Computed values

phenacite-type germanium(IV) nitride, uniaxially strained by -2.25% along [1$\bar{1}$00], zero transverse strain by DFT (PBEsol) (remark: doubtful) → strain energy per atom 6.039 meV per atom